Computed values

PBE0@PBE gives Rb4PtPdC4 (space group P-3m1, #164) (ε_biax = -3% in the (0001) plane) a calculated band gap of 3.17 eV.

SCAN predicts that HgCdSeTe (space group R3m) (on the lattice of HgZnSeTe) has a calculated band gap of 0.00 eV.

DFT (r2SCAN) predicts that FeCo3 (space group P4/mmm, #123) (ε_biax = +2% in the (100) plane) has a calculated band gap of 0.00 eV.

DFT (PBEsol) gives FeCoB2 (space group P21/m, #11) (sheared by +3.6% between the [100] and [010] axes) a calculated band gap of 0.00 eV.

DFT (r2SCAN) gives CaMnO2 (space group C2/m, #12) a calculated band gap of 2.30 eV.

DFT (PBEsol) gives GeSiO4 (space group I-4, #82) (-3% [100] uniaxial strain, lateral dimensions fixed) a calculated band gap of 4.61 eV.

revPBE gives strontium sulphide (space group Fm-3m, #225) (at the lattice parameters of SrSe) a calculated band gap of 2.85 eV. In the lab, unstrained SrS (Fm-3m) shows a band gap of 4.1 eV (298 K).

TPSS gives CrReO6 (space group P4mm, #99) a calculated band gap of 0.00 eV.